DFT results

clean Sb-terminated Si(001)-(2×1), neutral Ga atom on Si's site, 2.36 nm² cell; rev-vdW-DF2//r2SCAN+rVV10 (remark: r2SCAN+rVV10 missed its lab check; includes a rearrangement of the surface; its electronic state is in doubt); energy change on moving the atom from the ninth to the third layer, beneath a dimer row: 0.11 eV
Si(001)-2x1:Cl, neutral S atom on Si's site, 2.36 nm² cell; r2SCAN+rVV10 (remark: this method missed its lab check; includes a rearrangement of the surface); energy change on moving the atom from the ninth to the third layer, beneath a dimer row: -0.32 eV
clean Sb-terminated Si(001)-(2×1), neutral Sb atom on Si's site, 2.36 nm² cell; RPBE//r2SCAN+rVV10 (remark: r2SCAN+rVV10 missed its lab check; includes a rearrangement of the surface); energy change on moving the atom from the ninth to the third layer, beneath a dimer row: 0.12 eV
clean Si(001)-2×1, with its top layer of Sb, neutral In atom on Si's site, 2.36 nm² cell; RPBE//r2SCAN+rVV10 (remark: r2SCAN+rVV10 missed its lab check; includes a rearrangement of the surface; its electronic state is in doubt); energy change on moving the atom from the ninth to the third layer, beneath a dimer row: 0.09 eV
clean Sb-terminated Si(001)-(2×1), neutral Ge atom on Si's site, 2.36 nm² cell; RPBE//r2SCAN+rVV10 (remark: r2SCAN+rVV10 missed its lab check; includes a rearrangement of the surface); energy change on moving the atom from the ninth to the third layer, beneath a dimer row: 0.05 eV
clean Si(001)-2×1, with its top layer of P, neutral Sn atom on Si's site, 2.36 nm² cell; RPBE//r2SCAN+rVV10 (remark: r2SCAN+rVV10 missed its lab check; includes a rearrangement of the surface); segregation energy from the ninth atomic layer to the third atomic layer (under a dimer row) (negative if favourable): 0.36 eV
clean Sb-terminated Si(001)-(2×1), neutral Sn atom on Si's site, 2.36 nm² cell; r2SCAN+rVV10 (remark: this method missed its lab check; includes a rearrangement of the surface); energy change on moving the atom from the ninth to the third layer, beneath a dimer row: 0.16 eV
clean Si(001)-2×1, neutral Al atom on Si's site, 2.36 nm² cell; HSE06-D3(BJ)//r2SCAN+rVV10 (remark: r2SCAN+rVV10 missed its lab check; includes a rearrangement of the surface; its electronic state is in doubt; may include the trapping of the dopant's carrier); energy change on moving the atom from the ninth to the third layer, beneath a dimer row: -0.94 eV; energy change on moving the atom from the ninth to the fourth layer, beneath a dimer row: -0.40 eV